Simulation summary

We ran BEEF-vdW on a (100) film of Ca-Zn-Al compound CaZnAl (with a thickness of about 9 Å, orientation given in the ordered crystal's own axes) and found that its computed energy band gap is 0.00 eV.
When an aluminum dopant on a zinc site (site 4 of 4) in Be₂SeTe₅Zn₄ (Cm) (on 1 of 12 sublattice sites) is calculated with DFT-r2SCAN (remark: doubtful), the energy of substitution is 1.47 eV.